Calculations on a Pb$_2$MgSSe$_2$(010) slab [Imm2, No. 44] (5.9 Å slab) with LDA yield a conduction band minimum below the vacuum level of 3.62 eV. With PBEsol, we obtain for a thin (010)-oriented layer of ytterbium trifluoride (YbF$_3$) (thickness ≈ 10 Å) (remark: 4f levels left out) a conduction band minimum below the vacuum level of 2.34 eV. With HSE06, we obtain for a CrKCs$_2$Br$_6$(110) slab [Fm$\bar{3}$m, No. 225] (15.7 Å slab) a conduction band minimum below the vacuum level of 3.85 eV. Calculations on a tetragonal germanium oxide(100) slab (11.1 Å slab) with LDA yield a conduction band minimum below the vacuum level of 6.53 eV. Calculations on an isolated sheet of GeSSe with MS-PBEl (remark: doubtful) yield a conduction band minimum below the vacuum level of 3.78 eV. With rMS-RPBEl, we obtain for an isolated sheet of WSSe [Pnma, No. 62] (2 layers thick) a conduction band minimum below the vacuum level of 3.53 eV. Calculations on a thin (11$\bar{2}$0)-oriented layer of BiSrO$_3$ (approximately 12 Å thick, indexed in the unit cell of the ordered structure) with HSE06 yield a conduction band minimum below the vacuum level of 3.76 eV. Calculations on the BaNiO3 (11-20) surface [P63mc] (11.2 Å thick film) with OFR2 yield a conduction band minimum below the vacuum level of 3.82 eV. With HSE06, we obtain for the (101) surface of Ti6CSb2 [Fm-3m] (4.8 Å film) (remark: doubtful) a conduction band minimum below the vacuum level of 3.96 eV. With HSE06, we obtain for an ordered CuIn$_{0.5}$Al$_{0.5}$Te$_2$(100) slab [I$\bar{4}$, No. 82] (9.1 Å slab) a conduction band minimum below the vacuum level of 3.53 eV. Calculations on the (10-10) surface of Al2O3 [P63/mmc] (7.8 Å film) with LDA yield a conduction band minimum below the vacuum level of 3.70 eV. Experimentally, Al2O3 (phase not stated) has an electron affinity of 1.92 eV. With optB88-vdW, we obtain for a PdNa$_2$Se$_2$(100) slab [Cmc2$_1$, No. 36] (7.4 Å slab) a conduction band minimum below the vacuum level of 3.54 eV. Calculations on an isolated sheet of Mo$_3$Nb$_2$Se$_{10}$ [Cm, No. 8] (1 layer thick) with r2SCAN yield a conduction band minimum below the vacuum level of 5.39 eV. Calculations on an AlTa$_2$O$_6$(001) slab [P4$_2$/mnm, No. 136] (17.9 Å slab) with r2SCAN yield a conduction band minimum below the vacuum level of 3.99 eV. Calculations on an ordered Mg$_{0.2}$Cd$_{0.8}$Se$_{0.4}$Te$_{0.6}$(010) slab [Cm, No. 8] (8.9 Å slab) with HISS yield a conduction band minimum below the vacuum level of 3.66 eV. Calculations on a (110) slab of lanthanum dititanate (La$_2$Ti$_2$O$_7$) [C2/m, No. 12] (11.6 Å slab) with PBEsol yield a conduction band minimum below the vacuum level of 2.10 eV.